Relaxed structures from a DFT study of N on Si's site near the interface of SiO2 on Si(001)

They can include metastable forms and reference structures, such as a clean host or a free molecule. Learned potentials proposed many of the starting structures, and made any amorphous part.

A periodic cell (H6NO86Si165, net moment 1 μB), relaxed in r2SCAN:
258
Lattice="12.1738 0 0 0 12.1738 0 -0.3008 0.1299 29.8115" pbc="T T T"
Si 9.325 11.294 0.083
O 3.865 1.438 0.175
O 5.79 6.198 0.276
Si 2.387 8.989 0.404
Si 2.313 0.983 0.528
O 10.438 10.248 0.571
Si 7.089 10.58 0.624
Si 5.337 1.958 0.712
Si 7.355 6.672 0.71
Si 11.686 7.764 0.66
O 9.706 0.488 0.839
Si 4.315 5.579 0.771
Si 9.684 3.451 0.928
Si 12.105 4.141 0.924
Si 2.327 11.029 1.66
Si 6.124 0.1 1.934
Si 1.196 2.47 1.976
Si 3.153 7.343 1.987
Si 7.106 8.619 1.962
Si 10.873 9.489 1.968
Si 4.849 3.746 2.108
Si 8.481 5.081 2.055
Si 9.678 1.467 2.154
Si 0.18 6.173 2.169
N 1.601 7.068 2.979
Si 4.186 11.55 3.146
Si 0.55 10.378 3.161
Si 5.181 7.977 3.257
Si 8.987 9.095 3.348
Si 7.842 0.72 3.414
Si 11.623 1.738 3.393
Si 2.975 3.117 3.368
Si 6.702 4.317 3.412
Si 10.376 5.628 3.421
Si 1.21 8.34 4.269
Si 3.573 1.185 4.587
Si 5.977 6.18 4.644
Si 4.756 9.798 4.639
Si 10.901 3.652 4.655
Si 8.449 10.983 4.665
Si -0.021 12.08 4.714
Si 7.222 2.491 4.783
Si 2.385 4.814 4.809
Si 9.638 7.352 4.785
Si 11.607 7.908 5.907
Si 2.909 9.053 5.877
Si 1.794 0.573 6.019
Si 5.358 1.816 6.023
Si 6.608 10.365 6.007
Si 10.287 11.535 6.032
Si 9.091 3.06 6.06
Si 0.518 4.245 6.058
Si 4.213 5.502 6.055
Si 7.789 6.724 6.066
Si 10.945 9.704 7.348
Si 2.345 10.881 7.323
Si 9.687 1.208 7.385
Si 1.152 2.405 7.382
Si 4.789 3.645 7.388
Si 8.438 4.882 7.403
Si -0.066 6.104 7.362
Si 3.578 7.332 7.367
Si 7.216 8.552 7.406
Si 5.998 12.176 7.381
Si 7.841 0.614 8.727
Si 2.964 3.048 8.739
Si 10.28 5.503 8.734
Si 1.758 6.696 8.728
Si 9.09 9.11 8.727
Si 0.542 10.358 8.742
Si 4.163 11.52 8.707
Si 11.499 1.822 8.75
Si 6.617 4.242 8.757
Si 5.397 7.922 8.759
Si 3.561 1.198 10.069
Si 7.245 2.428 10.112
Si 10.904 3.67 10.097
Si 2.376 4.874 10.103
Si 5.995 6.07 10.12
Si 9.649 7.282 10.123
Si 1.129 8.515 10.082
Si 4.79 9.742 10.108
Si 8.467 10.962 10.073
Si -0.068 12.188 10.112
Si 5.393 1.808 11.429
Si 2.952 9.111 11.435
Si 6.629 10.368 11.438
Si 1.751 0.63 11.475
Si 9.071 3.08 11.464
Si 0.571 4.254 11.467
Si 4.176 5.471 11.509
Si 7.822 6.658 11.496
Si 11.486 7.9 11.454
Si 10.267 11.595 11.454
Si 9.688 1.272 12.818
Si 4.808 3.607 12.836
Si -0.032 6.076 12.81
Si 3.536 7.322 12.848
Si 7.193 8.525 12.779
Si 10.837 9.739 12.769
Si 2.337 10.933 12.765
Si 6.007 12.193 12.814
Si 1.19 2.458 12.885
Si 8.448 4.843 12.912
Si 8.991 9.174 14.119
Si 0.504 10.302 14.091
Si 4.149 11.526 14.125
Si 7.832 0.725 14.155
Si 11.501 1.881 14.211
Si 10.354 5.49 14.187
Si 1.74 6.673 14.249
Si 5.376 7.958 14.161
Si 3.053 2.988 14.283
Si 6.577 4.201 14.272
Si 9.719 7.381 15.44
Si 8.369 11.045 15.435
Si -0.095 12.133 15.42
Si 5.975 6.142 15.487
Si 3.596 1.076 15.625
Si 10.922 3.691 15.64
Si 2.506 4.867 15.604
Si 1.054 8.522 15.56
Si 4.776 9.759 15.552
Si 7.151 2.369 15.745
Si 7.939 6.572 16.656
Si 10.281 11.421 16.719
Si 1.779 0.082 16.812
Si 2.832 9.33 16.824
Si 6.441 10.908 16.781
Si 8.885 3.533 16.891
Si 0.68 4.306 16.931
Si 11.252 8.444 16.889
Si 5.538 1.031 17.007
Si 4.307 5.552 17.022
O 8.284 5.043 17.132
O 10.735 9.94 17.257
O 2.327 10.8 17.329
O 0.405 5.762 17.61
H 4.802 4.327 17.721
H 10.035 0.135 17.887
O 7.838 7.6 17.922
O 1.27 0.744 18.211
O 1.033 3.33 18.194
O 3.064 8.4 18.169
O 6.886 10.14 18.177
O 9.219 3.089 18.436
O 11.349 7.83 18.4
Si 4.14 7.279 18.665
Si 11.705 6.328 18.845
Si 7.024 8.658 18.824
O 10.359 5.457 18.975
O 5.53 8.061 18.978
Si 1.58 2.078 19.053
Si 4.607 1.345 19.214
O 3.191 2.184 19.245
Si 9.659 4.143 19.597
O 4.331 12.022 19.822
O 3.706 6.7 20.146
O 5.611 2.145 20.208
O 0.396 6.308 20.19
O 7.826 8.807 20.215
O 8.393 4.639 20.444
O 0.78 1.97 20.458
O 10.759 3.419 20.497
H 2.127 11.024 20.599
O 6.059 5.722 20.805
O 10.579 0.877 21.142
O 7.99 1.484 21.084
H 2.411 7.937 21.079
O 8.693 11.155 21.116
Si 3.458 11.401 21.067
Si 11.53 2.2 21.189
Si 4.694 6.351 21.408
Si 6.542 2.04 21.527
Si 7.263 4.932 21.536
Si 8.111 9.704 21.533
Si 9.096 0.445 21.647
Si 0.534 6.94 21.667
O 1.719 8.032 21.744
O 4.198 10.106 21.695
O 6.722 3.527 22.14
O 11.326 7.665 22.068
O 3.343 0.366 22.218
O 5.046 7.702 22.21
O 6.714 9.818 22.328
O 4.003 5.24 22.354
O 9.198 9.052 22.513
Si 5.224 9.261 22.6
O 5.854 1.086 22.654
O 11.766 2.664 22.722
O 0.778 5.681 22.654
O 7.767 5.858 22.768
Si 4.329 1.141 23.231
O 3.887 2.69 23.214
O 9.957 4.596 23.204
Si 10.39 8.257 23.228
O 9.015 0.527 23.264
Si 3.865 4.24 23.62
Si 10.986 3.528 23.849
Si 8.944 5.675 23.865
O 9.731 7.06 24.108
Si 1.06 5.321 24.195
O 11.271 9.176 24.236
O 4.967 9.431 24.199
O 2.444 4.522 24.324
O 11.291 0.26 24.462
Si 9.836 0.947 24.582
O 4.237 0.441 24.699
O 10.071 2.537 24.736
O -0.109 4.333 24.744
O 5.02 4.518 24.728
O 1.11 6.686 25.043
O 1.684 11.999 24.981
O 4.782 7.059 25.161
O 8.37 5.152 25.274
Si 5.408 8.517 25.468
O 7.033 8.51 25.636
Si 0.204 12.176 25.617
Si 3.072 0.115 25.779
Si 11.145 9.404 25.845
O 9.051 0.467 25.887
Si 4.92 5.631 25.902
O 9.549 9.455 26.094
O 11.897 10.776 26.312
Si 1.083 7.406 26.488
O 2.22 8.56 26.506
O 0.299 1.339 26.573
O 11.824 8.157 26.647
Si 8.039 9.307 26.636
O 2.897 1.432 26.718
Si 7.74 5.108 26.754
O 3.66 5.283 26.832
O 6.26 5.755 26.786
O 7.415 10.801 26.806
O 3.28 11.034 26.778
O 4.785 8.996 26.888
O 7.485 3.577 27.189
Si 8.296 12.109 27.187
Si 3.292 9.495 27.276
Si 1.545 1.961 27.452
O 1.718 3.583 27.615
O 1.353 6.246 27.606
Si 2.435 5.04 27.849
O 8.701 5.934 27.771
O 7.4 1.087 27.868
O 8.15 8.535 28.054
O 9.348 11.629 28.315
Si 7.401 2.593 28.462
Si 8.656 7.19 28.825
O 1.288 1.247 28.885
O 3.006 9.348 28.868
H 5.98 10.498 29.205
O 6.016 2.664 29.322
O 8.691 3.018 29.343
H 0.026 4.511 29.324
O 3.069 5.182 29.338
O 10.173 7.421 29.434
O 0.571 8.578 29.761

A periodic cell (H6NO86Si165, net moment 1 μB), relaxed in r2SCAN:
258
Lattice="12.1738 0 0 0 12.1738 0 -0.3008 0.1299 29.8115" pbc="T T T"
H 12.011 4.968 0.03
Si 9.389 11.217 0.152
O 3.717 1.473 0.269
Si 2.519 9.153 0.28
Si 4.593 5.609 0.509
O 10.408 9.997 0.479
Si 2.142 1.082 0.576
Si 7.11 10.575 0.634
Si 5.224 1.975 0.709
Si 7.547 6.601 0.676
Si 12.012 7.681 0.725
Si 9.406 3.222 0.981
O 9.933 0.209 1.12
Si 11.58 4.276 1.27
Si 3.583 7.443 1.536
Si 2.273 11.08 1.7
Si 6.07 0.104 1.91
Si 7.173 8.572 1.912
Si 10.906 9.354 1.929
Si 0.987 2.635 2.015
Si 4.744 3.834 2.048
Si 8.284 4.9 2.095
Si 1.494 6.508 2.154
Si 9.647 1.331 2.285
Si 10.322 5.306 3.19
Si 5.246 8.022 3.186
Si 0.559 10.236 3.186
Si 4.117 11.655 3.152
Si 2.799 3.386 3.318
Si 9.028 9.018 3.314
Si 7.759 0.649 3.448
Si 11.577 1.696 3.498
Si 6.519 4.287 3.46
N 1.447 6.674 3.916
Si 3.468 1.364 4.55
Si 5.9 6.209 4.643
Si 9.721 7.192 4.613
Si 1.134 8.295 4.629
Si 4.689 9.83 4.594
Si 10.836 3.582 4.726
Si 2.133 5.218 4.721
Si 8.416 10.902 4.661
Si -0.037 11.98 4.722
Si 7.142 2.461 4.791
Si 1.75 0.608 6.007
Si 5.269 1.845 6.026
Si 4.084 5.593 6.021
Si 7.811 6.694 5.967
Si 11.451 7.916 6.032
Si 2.913 9.128 5.981
Si 6.55 10.341 5.988
Si 10.232 11.522 6.035
Si 8.999 3.046 6.087
Si 0.448 4.301 6.074
Si 4.692 3.705 7.347
Si 9.628 1.2 7.386
Si 1.099 2.442 7.366
Si 8.376 4.894 7.397
Si 12.031 6.112 7.432
Si 3.549 7.373 7.43
Si 7.204 8.522 7.359
Si 10.826 9.726 7.413
Si 2.327 10.956 7.364
Si 5.937 12.179 7.357
Si 7.776 0.62 8.719
Si 11.446 1.847 8.736
Si 2.911 3.069 8.736
Si 6.533 4.281 8.731
Si 0.494 10.376 8.737
Si 4.14 11.552 8.742
Si 10.201 5.507 8.769
Si 1.709 6.72 8.758
Si 5.399 7.923 8.769
Si 8.997 9.13 8.77
Si 3.53 1.234 10.082
Si 7.185 2.457 10.084
Si 10.85 3.677 10.109
Si 2.334 4.889 10.114
Si 5.959 6.082 10.143
Si 9.591 7.299 10.147
Si 1.087 8.544 10.096
Si 4.775 9.754 10.112
Si 8.393 10.987 10.097
Si 12.062 12.213 10.102
Si 5.36 1.839 11.437
Si 2.927 9.126 11.434
Si 10.224 11.616 11.448
Si 1.712 0.651 11.471
Si 9.012 3.093 11.459
Si 0.527 4.268 11.471
Si 4.135 5.487 11.522
Si 7.78 6.669 11.525
Si 11.443 7.92 11.461
Si 6.582 10.392 11.474
Si 9.647 1.291 12.815
Si 4.783 3.631 12.849
Si -0.064 6.094 12.814
Si 7.157 8.543 12.8
Si 10.802 9.763 12.77
Si 2.31 10.954 12.76
Si 5.969 12.226 12.831
Si 1.154 2.475 12.889
Si 8.418 4.853 12.927
Si 3.504 7.342 12.856
Si 8.967 9.189 14.126
Si 0.478 10.321 14.087
Si 4.113 11.55 14.131
Si 7.805 0.747 14.164
Si 11.464 1.898 14.213
Si 10.332 5.499 14.197
Si 5.343 7.974 14.176
Si 3.025 3.006 14.282
Si 6.553 4.22 14.289
Si 1.71 6.693 14.253
Si 9.707 7.396 15.444
Si 8.35 11.062 15.433
Si -0.122 12.149 15.421
Si 5.958 6.163 15.503
Si 3.565 1.099 15.628
Si 2.494 4.89 15.601
Si 1.033 8.547 15.563
Si 4.752 9.785 15.556
Si 10.907 3.705 15.654
Si 7.138 2.392 15.76
Si 7.93 6.593 16.662
Si 10.257 11.433 16.724
Si 1.751 0.11 16.817
Si 2.812 9.361 16.828
Si 6.427 10.929 16.777
Si 8.875 3.556 16.918
Si 0.68 4.322 16.932
Si 11.238 8.461 16.898
Si 5.521 1.044 16.989
Si 4.288 5.578 17.033
O 8.274 5.067 17.151
O 10.706 9.953 17.266
O 2.296 10.827 17.334
O 0.409 5.789 17.59
H 4.774 4.355 17.741
H 10.011 0.151 17.89
O 7.846 7.633 17.918
O 1.245 0.777 18.215
O 1.05 3.364 18.206
O 3.061 8.436 18.174
O 6.891 10.176 18.176
O 11.361 7.849 18.41
O 9.216 3.119 18.464
Si 4.145 7.322 18.665
Si 11.73 6.346 18.843
Si 7.036 8.694 18.819
O 10.39 5.47 18.98
O 5.54 8.1 18.962
Si 1.589 2.103 19.058
Si 4.621 1.348 19.193
O 3.203 2.181 19.24
Si 9.682 4.169 19.62
O 4.366 12.027 19.818
O 5.655 2.163 20.144
O 0.448 6.309 20.172
O 3.737 6.763 20.158
O 7.85 8.836 20.206
O 0.805 2.005 20.472
O 10.776 3.437 20.521
O 8.436 4.7 20.475
H 2.185 10.978 20.594
O 6.096 5.767 20.833
O 8.029 1.484 21.049
H 2.417 7.948 21.106
O 8.78 11.162 21.116
Si 3.493 11.418 21.072
O 10.617 0.894 21.165
Si 11.557 2.221 21.211
Si 4.737 6.428 21.413
Si 6.578 2.05 21.469
Si 8.172 9.722 21.523
Si 7.29 4.955 21.56
Si 9.131 0.463 21.653
Si 0.559 6.908 21.666
O 1.73 8.013 21.777
O 4.251 10.183 21.79
O 11.329 7.601 22.05
O 6.749 3.529 22.102
O 3.327 0.428 22.168
O 5.116 7.776 22.203
O 6.785 9.886 22.319
O 4.009 5.353 22.365
O 9.239 9.034 22.502
O 5.871 1.086 22.573
O 0.8 5.641 22.645
Si 5.312 9.319 22.635
O 11.792 2.663 22.749
O 7.778 5.833 22.834
O 3.957 2.772 23.043
Si 4.348 1.216 23.137
O 9.984 4.58 23.239
Si 10.425 8.227 23.217
O 9.004 0.563 23.269
Si 3.91 4.281 23.569
Si 11.011 3.511 23.886
Si 8.977 5.658 23.91
O 9.757 7.054 24.125
Si 1.105 5.284 24.183
O 11.352 9.139 24.192
O 5.141 9.449 24.248
O 2.482 4.469 24.291
O 11.264 0.228 24.46
O 4.253 0.608 24.636
Si 9.82 0.935 24.608
O 5.091 4.52 24.66
O 10.098 2.52 24.778
O -0.07 4.319 24.765
O 1.702 12.118 24.875
O 1.192 6.651 25.024
O 4.929 7.061 25.148
O 8.454 5.123 25.336
Si 5.555 8.507 25.505
Si 0.239 12.197 25.562
Si 3.094 0.189 25.68
O 7.173 8.437 25.732
Si 11.265 9.396 25.8
O 9.038 0.431 25.911
Si 5.019 5.615 25.855
O 9.677 9.482 26.068
O -0.133 10.76 26.25
O 0.305 1.343 26.541
Si 1.184 7.39 26.46
O 2.337 8.524 26.459
O 3.393 11.016 26.494
O -0.242 8.153 26.615
O 3.699 5.266 26.7
Si 8.219 9.224 26.7
O 2.894 1.391 26.759
Si 7.813 5.05 26.814
O 6.33 5.697 26.788
O 4.88 8.993 26.899
O 7.541 10.679 26.934
O 7.513 3.521 27.236
Si 3.377 9.552 27.151
Si 8.297 12.079 27.231
Si 1.533 1.962 27.446
O 1.737 3.585 27.581
O 1.444 6.243 27.596
O 7.229 0.99 27.761
Si 2.518 5.015 27.764
O 8.817 5.812 27.85
O 8.49 8.422 28.081
Si 7.244 2.466 28.425
O 9.359 11.788 28.42
O 3.014 9.67 28.718
O 1.197 1.309 28.893
Si 8.96 7.082 28.894
O 5.825 2.601 29.221
O 3.262 5.113 29.198
H 6.049 10.477 29.189
O 8.498 2.664 29.422
O 10.504 7.232 29.503
O 0.709 8.672 29.693
O 5.818 6.149 29.8

A periodic cell (H6NO86Si165, net moment 1 μB), relaxed in r2SCAN:
258
Lattice="12.1738 0 0 0 12.1738 0 -0.3008 0.1299 29.8115" pbc="T T T"
O 5.988 6.07 0.132
Si 9.343 11.233 0.118
O 3.782 1.403 0.212
O 10.313 9.98 0.434
Si 2.235 0.927 0.534
Si 2.442 8.87 0.499
Si 4.509 5.501 0.647
Si 7.085 10.56 0.611
Si 5.289 1.893 0.653
Si 7.479 6.62 0.7
Si 11.837 3.952 0.757
Si 11.838 7.664 0.814
Si 9.551 3.265 0.874
O 9.92 0.209 1.093
Si 2.296 10.975 1.693
Si 6.092 0.068 1.905
Si 1.112 2.51 1.919
Si 7.122 8.582 1.927
Si 10.811 9.447 1.925
Si 3.36 7.066 1.984
Si 4.919 3.697 2.053
Si 8.557 5.027 2.054
Si 9.671 1.387 2.212
Si 0.498 6.718 2.816
N 2.161 6.109 2.976
Si 0.402 10.52 3.115
Si 4.154 11.542 3.137
Si 5.234 7.949 3.247
Si 2.987 3.09 3.265
Si 8.955 9.094 3.347
Si 7.786 0.707 3.409
Si 11.579 1.863 3.432
Si 6.732 4.323 3.401
Si 10.488 5.647 3.395
Si 2.426 5.025 4.389
Si 0.84 8.595 4.428
Si 3.543 1.194 4.55
Si 6 6.182 4.641
Si 4.686 9.771 4.607
Si 10.894 3.735 4.688
Si 8.386 10.98 4.663
Si 12.079 12.185 4.698
Si 7.207 2.501 4.772
Si 9.597 7.347 4.769
Si 2.789 9.114 5.843
Si 0.596 4.439 5.891
Si 4.139 5.569 5.932
Si 1.751 0.637 5.988
Si 5.318 1.856 5.993
Si 6.529 10.379 5.994
Si 10.215 11.604 6.026
Si 9.06 3.118 6.056
Si 7.766 6.753 6.069
Si 11.402 8.061 6.051
Si 1.153 2.551 7.272
Si 4.717 3.715 7.309
Si 12.084 6.188 7.326
Si 3.506 7.376 7.303
Si 2.293 10.949 7.307
Si 5.948 0.041 7.358
Si 9.645 1.276 7.377
Si 8.403 4.926 7.405
Si 7.164 8.588 7.398
Si 10.809 9.831 7.444
Si 7.791 0.668 8.709
Si 11.497 1.924 8.676
Si 2.933 3.107 8.704
Si 6.546 4.302 8.71
Si 10.264 5.549 8.708
Si 1.72 6.755 8.71
Si 5.328 7.962 8.72
Si 0.496 10.428 8.742
Si 4.115 11.573 8.694
Si 8.985 9.185 8.777
Si 3.523 1.258 10.048
Si -0.089 0.112 10.075
Si 7.184 2.489 10.078
Si 10.877 3.725 10.077
Si 2.342 4.926 10.08
Si 5.943 6.12 10.094
Si 9.616 7.329 10.104
Si 1.095 8.574 10.068
Si 4.745 9.786 10.085
Si 8.393 11.037 10.097
Si 5.353 1.857 11.416
Si 9.029 3.128 11.429
Si 11.454 7.948 11.436
Si 2.918 9.159 11.425
Si 6.568 10.42 11.445
Si 10.241 11.665 11.422
Si 1.721 0.689 11.463
Si 0.544 4.3 11.452
Si 4.138 5.515 11.496
Si 7.784 6.697 11.47
Si 10.815 9.798 12.74
Si 5.96 0.071 12.816
Si 9.65 1.325 12.797
Si 4.777 3.652 12.827
Si -0.058 6.123 12.795
Si 3.507 7.366 12.837
Si 7.163 8.566 12.761
Si 2.308 10.985 12.754
Si 1.164 2.508 12.879
Si 8.418 4.884 12.893
Si 7.803 0.766 14.146
Si 5.353 7.991 14.149
Si 8.972 9.216 14.091
Si 0.48 10.339 14.079
Si 4.114 11.569 14.128
Si 11.471 1.917 14.195
Si 10.332 5.525 14.171
Si 1.715 6.712 14.24
Si 3.031 3.027 14.28
Si 6.554 4.236 14.264
Si 9.704 7.422 15.419
Si 8.35 11.079 15.416
Si -0.119 12.167 15.409
Si 5.958 6.178 15.48
Si 4.757 9.792 15.543
Si 3.573 1.116 15.632
Si 10.907 3.723 15.628
Si 2.491 4.909 15.597
Si 1.037 8.559 15.555
Si 7.133 2.406 15.748
Si 7.929 6.61 16.641
Si 10.259 11.446 16.709
Si 1.757 0.11 16.804
Si 2.82 9.357 16.826
Si 6.43 10.934 16.771
Si 8.878 3.572 16.89
Si 0.674 4.323 16.922
Si 11.237 8.471 16.885
Si 5.523 1.05 17.009
Si 4.295 5.587 17.02
O 8.286 5.086 17.126
O 10.712 9.966 17.253
O 2.309 10.828 17.322
O 0.376 5.778 17.591
H 4.786 4.356 17.71
H 10.008 0.16 17.876
O 7.834 7.637 17.907
O 1.243 0.768 18.204
O 1.051 3.355 18.187
O 3.066 8.429 18.174
O 6.882 10.171 18.169
O 9.221 3.129 18.433
O 11.347 7.852 18.396
Si 4.144 7.309 18.674
Si 11.709 6.351 18.844
Si 7.027 8.691 18.819
Si 1.583 2.093 19.047
O 10.361 5.491 19.013
O 5.534 8.093 18.982
Si 4.605 1.326 19.231
O 3.194 2.171 19.247
Si 9.67 4.161 19.611
O 4.33 12.006 19.849
O 5.613 2.119 20.226
O 0.448 6.315 20.161
O 3.733 6.722 20.161
O 7.839 8.83 20.206
O 0.793 1.985 20.456
O 10.774 3.424 20.496
O 8.41 4.633 20.478
H 2.169 10.96 20.665
O 6.092 5.742 20.828
O 10.593 0.877 21.128
O 8.007 1.487 21.098
H 2.445 7.947 21.099
O 8.703 11.158 21.133
Si 3.494 11.376 21.117
Si 11.541 2.201 21.187
Si 4.716 6.352 21.423
Si 6.551 2.023 21.541
Si 8.151 9.693 21.54
Si 7.274 4.922 21.564
Si 9.117 0.448 21.654
Si 0.577 6.916 21.653
O 1.746 8.022 21.758
O 4.269 10.113 21.769
O 11.351 7.61 22.04
O 6.712 3.516 22.146
O 3.366 0.348 22.258
O 4.032 5.209 22.338
O 5.052 7.686 22.262
O 6.777 9.764 22.376
O 9.269 9.044 22.488
O 0.829 5.656 22.64
O 5.887 1.055 22.672
O 11.781 2.643 22.725
Si 5.28 9.237 22.663
O 7.781 5.821 22.815
O 9.974 4.551 23.241
Si 10.441 8.223 23.208
O 9.059 0.533 23.27
Si 4.368 1.105 23.271
O 3.938 2.656 23.253
Si 3.919 4.216 23.616
Si 11.023 3.495 23.874
Si 8.978 5.65 23.893
O 9.767 7.04 24.095
Si 1.115 5.297 24.183
O 11.363 9.113 24.208
O 2.494 4.492 24.315
O 5.065 9.404 24.272
O 11.341 0.197 24.447
Si 9.893 0.901 24.595
O 4.289 0.389 24.736
O -0.06 4.319 24.739
O 5.095 4.514 24.698
O 10.146 2.488 24.783
O 1.19 6.66 25.036
O 1.752 11.926 24.995
O 4.834 7.037 25.211
O 8.443 5.152 25.326
Si 5.483 8.478 25.542
Si 0.261 12.116 25.599
O 7.106 8.418 25.732
Si 11.229 9.343 25.817
Si 3.126 12.215 25.819
O 9.104 0.378 25.885
Si 4.987 5.59 25.905
O 9.632 9.407 26.035
O -0.209 10.716 26.3
O 0.342 1.291 26.537
Si 1.152 7.345 26.498
O 11.889 8.098 26.639
O 2.29 8.494 26.577
Si 8.173 9.2 26.679
O 2.935 1.357 26.756
Si 7.795 5.057 26.796
O 3.708 5.188 26.787
O 6.317 5.713 26.81
O 3.32 10.967 26.838
O 7.535 10.676 26.899
O 4.853 8.953 26.963
O 7.496 3.515 27.162
Si 8.317 12.064 27.187
Si 3.353 9.43 27.359
Si 1.568 1.892 27.454
O 1.75 3.511 27.629
O 1.41 6.163 27.595
O 7.269 0.997 27.7
Si 2.497 4.958 27.821
O 8.782 5.798 27.86
O 8.437 8.417 28.07
Si 7.263 2.47 28.364
O 9.357 11.789 28.395
O 1.252 1.165 28.869
Si 8.854 7.075 28.9
O 3.071 9.252 28.959
O 5.843 2.554 29.154
H 5.998 10.49 29.177
H -0.175 4.699 29.297
O 3.185 5.101 29.281
O 8.491 2.748 29.372
O 10.37 7.183 29.585
O 0.634 8.499 29.806
